Computed values

Silicon substituting for aluminum (site 1 of 2) in Al2In4P3As3 (P3m1) (1/8 substitution) was studied in r2SCAN+rVV10, where its substitution energy equals 2.0 eV.
Calcium substituting for potassium in Bi2CuKS4 (P21) (1/4 substitution) was studied in DFT-PBEsol (remark: doubtful), where its substitution energy equals -0.8 eV.
A (110) slab of Rh3Ir (Pmmm) (film 6.6 angstroms in thickness) was studied in DFT-PBEsol, where its density of states within about 0.2 eV of the Fermi level equals 1.507 states/eV per atom.
Within PBE0, iron substituting for indium (site 1 of 3) in In7Te10 (R32) (1/14 substitution) is found to have a calculated gap between filled and empty levels of 1.259 eV, a net spin moment of the cell of 5 μB and a largest spin moment on one atom of 3.687 μB.